Al2S2ClBr [Cm], +1.2% biaxial strain in the (010) plane by HISS => computed direct gap E_g,dir 5.033 eV
MgCdO2 [R3m], at 4 GPa by PBEsol => min. optical phonon freq. at Γ (imag. as negative) 74.43 cm^-1